Simulation summary

According to HISS, Al2PAs (P3m1) (on the lattice of Ga2PAs) has a lowest optical phonon at the zone centre (negative if imaginary) of 52.32 cm⁻¹.